DFT results

Neutral boron on the iron site in tetragonal BFe2 (iron-rich, 24 atoms/cell) was studied in DFT-PBEsol, where its E_form equals 2.9 eV.

A neutral indium vacancy defect in a sheet of InSSbSe2 (35-atom host supercell, chemical potentials taken from the elemental phases) was studied in DFT-HSE06 (remark: doubtful: it includes the strain energy of another functional's geometry), where its E_form equals 3.3 eV.

A neutral hydrogen interstitial in C3SiZr4 (space group P6_3/mmc) (64-atom host supercell, chemical potentials taken from the elemental phases) was studied in r²SCAN+D3(BJ)-ATM, where its E_form equals 0.2 eV.

Within vdW-DF2, a neutral tin vacancy defect (site 1 of 3) in AuBa2Pd3Sn4 (space group P-4m2) (30-atom host supercell, chemical potentials taken from the elemental phases) (remark: doubtful: it includes the strain energy of another functional's geometry) is found to have an E_form of 0.5 eV.

A neutral Sb-on-P antisite (site 1 of 2) in In5P3Sb2 (space group C2) (30-atom cell, from the pure elements) was studied in PET-MAD-S 1.6 (machine-learned potential), where its E_form equals 0.4 eV.

A neutral strontium vacancy defect (6-fold site) in Sr4Te3 (space group R-3m) (strontium-rich, 28 atoms/cell) was studied in MACE-MPA-0+D3(BJ) (machine-learned potential), where its E_form equals 3.1 eV.

A neutral sulfur vacancy defect in a sheet of MnS2 (manganese-rich, 36 atoms/cell) was studied in DFT (LDA) (remark: doubtful: it includes the strain energy of another functional's geometry), where its E_form equals 1.2 eV.

Within DFT-r2SCAN, a neutral scandium vacancy defect (13-fold site) in Ge6Pd4Sc5 (space group C2/m) (30-atom host supercell, chemical potentials taken from the elemental phases) is found to have an E_form of 3.5 eV.

A neutral zirconium vacancy defect in NbO4Zr (space group C2/m) (36-atom host supercell, chemical potentials taken from the elemental phases) was studied in PET-OMAD-S (machine-learned potential), where its E_form equals 3.2 eV.

A neutral oxygen vacancy defect (next to 2 Ti) in Ba3MnO9Ti2 (space group P-3m1) (45-atom host supercell, chemical potentials taken from the elemental phases) was studied in DFT-PBEsol, where its E_form equals 3.9 eV.

Within AM05, a neutral cobalt vacancy defect in CoPd2Sc4Zn (space group R-3m) (32-atom host supercell, chemical potentials taken from the elemental phases) (remark: doubtful: it includes the strain energy of another functional's geometry) is found to have an E_form of 1.1 eV.

Neutral aluminum on the zinc site in AlNbZn2 (space group P4/mmm) (32-atom host supercell, chemical potentials taken from the elemental phases) was studied in DFT-PBEsol, where its E_form equals -0.2 eV.

A neutral nitrogen vacancy defect (site 3 of 8) in ordered In0.25Al0.75N (space group Pm) (32-atom host supercell, chemical potentials taken from the elemental phases) was studied in DFT-PBEsol, where its E_form equals 3.6 eV.

Within DFT (LDA), neutral copper on the gallium site in Cu2GaMn (space group P4/mmm) (32-atom host supercell, chemical potentials taken from the elemental phases) (remark: doubtful: it includes the strain energy of another functional's geometry) is found to have an E_form of 1.3 eV.

A neutral nitrogen interstitial in Ga2OSc6 (space group Fm-3m) (36-atom host supercell, chemical potentials taken from the elemental phases) was studied in DFT-PBEsol, where its E_form equals -5.2 eV.

Within DFT-HSE06, a neutral Te vacancy (site 1 of 3) in Mo2V2S5Te3 (space group P3m1) (36-atom cell, from the pure elements) (remark: doubtful: it includes the strain energy of another functional's geometry) is found to have an E_form of 1.8 eV.

Within PET-OMat-S (machine-learned potential), a neutral magnesium vacancy defect (site 1 of 2) in AgIn5Mg4 (space group P4/mmm) (40-atom host supercell, chemical potentials taken from the elemental phases) (remark: doubtful: it relaxed to a cell whose proportions differ from the given one's by over 8%) is found to have an E_form of 0.4 eV.

Within r²SCAN+D4, a neutral nitrogen vacancy defect (site 2 of 2) in BaCuN (space group P-1) (36-atom host supercell, chemical potentials taken from the elemental phases) (remark: doubtful: it includes the strain energy of another functional's geometry) is found to have an E_form of 2.1 eV.

A neutral hafnium vacancy defect in rock-salt CHf (carbon-rich, 54 atoms/cell) was studied in DFT-r2SCAN (remark: doubtful: the cell's symmetry or starting geometry may have kept it from a lower structure), where its E_form equals 7.6 eV.

Within BLYP, a neutral cadmium vacancy defect in ordered Cd0.4Hg0.6Te (space group Cm) (30-atom host supercell, chemical potentials taken from the elemental phases) (remark: doubtful: it includes the strain energy of another functional's geometry) is found to have an E_form of 1.4 eV.

Within r²SCAN+SOC, a neutral copper vacancy defect in AgCu4Ti (space group F-43m) (24-atom host supercell, chemical potentials taken from the elemental phases) is found to have an E_form of 1.0 eV.

Within DFT-r2SCAN, neutral beryllium on the boron site (site 3 of 3) in B2BeC2 (space group Pmmn) (40-atom host supercell, chemical potentials taken from the elemental phases) is found to have an E_form of 2.8 eV.

A neutral C vacancy in Zr2PbC (space group P63/mmc) (32-atom cell, from the pure elements) was studied in DFT-r2SCAN, where its E_form equals 3.4 eV.

Within DFT-r2SCAN, a neutral native niobium interstitial in ordered Ta1.75Nb0.25C (space group P3m1) (48-atom host supercell, chemical potentials taken from the elemental phases) is found to have an E_form of 8.3 eV.